Calculated properties

r2SCAN meta-GGA run on CuZnP2O7 (#2) finished: single-crystal elastic constant C44 = 43.2 GPa, single-crystal elastic constant C55 = 70.0 GPa, single-crystal elastic constant C66 = 72.1 GPa, single-crystal elastic constant C14 = -0.3 GPa, single-crystal elastic constant C15 = 36.1 GPa, single-crystal elastic constant C16 = 0.2 GPa
r2SCAN+rVV10 shifted to the HSE06 gap run on C17H40N8O10 (#5) finished: index of refraction at 589 nm along a principal axis tilted 12° from a = 1.56, n_b(589 nm) = 1.60, n at 589 nm along the indicatrix axis 22° from the crystallographic c axis = 1.64
r2SCAN shifted to the HSE06 gap run on Na2NiRh2S6 (#12) finished: refractive index n for 589 nm light polarised almost normal to the a–b plane = 2.21, n_b(589 nm) = 3.76, index of refraction at 589 nm along a principal axis tilted 4° from a = 4.52
r2SCAN meta-GGA run on MgPd2In (#123) finished: average Bader volume per Mg atom = 5.6 Å3, average Bader volume per Pd atom = 22.3 Å3, average Bader volume per In atom = 16.4 Å3